DFT results

[LAK on r²SCAN geometries] amorphous InGaZnO4 generated with a cooling rate of 270 K/ps, O atom (bonded to 2 In and 1 Zn; 3.99 Å from the defect) at an O vacancy (charge +2; the missing O was bonded to 1 In, 1 Ga and 1 Zn; nearest metals Zn at 2.1 Å, In at 2.5 Å, Ga at 3.0 Å, Ga at 3.1 Å and Ga at 3.5 Å) (remark: such values missed their lab check; a learned potential made the glass): quadrupole coupling C_Q of ¹⁷O = 4.71 MHz